DFT results

Cu2SnBr6 in R-3; rVV10 (remark: without LO-TO splitting); top zone-centre optical mode 201 1/cm
CsSnF3 in Pnma; DFT-PBEsol (remark: doubtful: this method may have relaxed the cell to another structure than the given one; without LO-TO splitting); top zone-centre optical mode 464 1/cm
Sc4CNO2 in I4/mmm; DFT-PBEsol (remark: without LO-TO splitting); top zone-centre optical mode 562 1/cm
RbO8 in C2/m; DFT-PBEsol (remark: without LO-TO splitting); top zone-centre optical mode 1483 1/cm